Simulation summary

Compound; Case; Functional; Remark; Ga 2p binding energy relative to the average for gallium in the defect-free film [eV]
amorphous In-Ga-Zn oxide (In:Ga:Zn = 10:1:1); "Ga atom (neighbours O at 1.80, 1.87, 1.87 and 1.88 Å; nearest metal In at 3.09 Å; 2.67 Å from the defect) at interstitial H (charge +1; as a hydroxyl; nearest metals In at 2.6 Å, Ga at 2.7 Å, In at 2.7 Å, In at 3.3 Å and In at 3.4 Å)"; r2SCAN ΔSCF; "not checked against measurements; a learned potential made the glass; includes a lasting rearrangement of the glass; without the cell's charged background, about 0.2 eV higher per unit of positive charge"; 0.37